r²SCAN+rVV10 gives C10H11CoNO8 (P21) a gap slope with pressure of -30.0 meV/GPa, a calculated gap slope with log volume of 0.81 eV, a calculated least direct gap slope with log volume of 0.77 eV, a log moment slope with log volume of 0.00 and a hydrostatic bulk modulus of 27.0 GPa.